amorphous In-Ga-Zn oxide (In:Ga:Zn = 2:1:2), In atom (bonded to 5 O; 3.85 Å from the defect) at an O vacancy (charge +2; the missing O was bonded to 3 In; nearest metals In at 2.5 Å, In at 2.5 Å, In at 2.5 Å, In at 3.3 Å and Zn at 3.4 Å) by LAK on r2SCAN geometries (remark: such values missed their lab check, which had only other elements; a learned potential made the glass; includes a lasting rearrangement of the glass) -> ¹¹⁵In NMR quadrupolar coupling parameter C_Q -280 MHz
cobalt disilicide (Fm-3m), unsupported nanowire of diameter 0.6 nm with its axis along [100], made, wire stoichiometry Co4Si8, 12 atoms in the 1D unit cell by PBEsol on rescaled r2SCAN geometries (remark: partly reconstructed from the ideal cut) -> N(E_F) 0.588 states/(eV atom)
an isolated pair of neutral Al and Mn atoms, lowest electronic state found, head-on collision, by centre-of-mass energy by scalar-relativistic CCSD(T) (remark: not checked against measurements) -> minimum approach distance at an energy of 3000 eV 0.2867 Å
single gas-phase pair of neutral In and Cs atoms, vs. E_cm, classical scattering on the repulsive part of V(r), lowest state found by scalar-relativistic ωB97M-V (remark: not checked against measurements) -> diffusion cross-section Q⁽¹⁾ at E = 100 eV 5.94 Å², diffusion cross-section Q⁽¹⁾ at E = 300 eV 3.73 Å², diffusion cross-section Q⁽¹⁾ at E = 1000 eV 2.11 Å², diffusion cross-section Q⁽¹⁾ at E = 3000 eV 1.13 Å²
amorphous ternary oxide containing gallium and zinc in a mole ratio of 1 to 2, Zn atom (neighbours O at 1.92, 1.92, 2.02 and 2.32 Å; nearest metal Ga at 2.87 Å; 2.09 Å from the defect) at an O vacancy (charge +1; the missing O was bonded to 4 Zn; nearest metals Zn at 1.7 Å, Zn at 2.1 Å, Zn at 2.1 Å, Zn at 2.6 Å and Zn at 3.2 Å) by HSE06 on r2SCAN geometries (remark: not checked against measurements; a learned potential made the glass; the isotropic part lacks core polarization; this form is never the stable one in HSE06) -> A_iso(⁶⁷Zn) 15.4 MHz, smallest-magnitude principal component of the zinc-67 hyperfine interaction 10.0 MHz, ⁶⁷Zn hyperfine tensor eigenvalue of second-largest magnitude 14.8 MHz, largest-magnitude principal value of the ⁶⁷Zn hyperfine tensor 21.4 MHz
bare Cu(111), reaction AlMe3 → AlMe2* + Me* (AlMe3 = trimethylaluminium), 0.88 nm² cell by RPBE//r2SCAN+rVV10 (remark: r2SCAN+rVV10 missed its lab check on barriers; a lower path may exist) -> energy barrier with respect to the adsorbed state 0.18 eV, apparent barrier (transition state vs. separated reactants) 0.56 eV
zinc monoxide, K substitutional on Zn, μ_tot(q = 0) = 1 μB, μ_tot(q = -1) = 0 μB by HISS -> ΔQ (0/-1) 3.19 amu^½ Å, maximum atomic displacement between charge states 0 and -1 0.21 Å
aqueous half-reaction [MoOF(OH)2(H2O)2] + e⁻ ⇌ [MoF(OH)4(H2O)]⁻ by PBE0-D3(BJ)/SMD//B3LYP-D4 with no outer waters and a literature proton hydration energy (remark: the same calculation in ωB97M-V/SMD missed its lab check; the method's mean absolute error on like measurements is 0.38 V) -> E⁰ vs. standard hydrogen electrode -0.85 V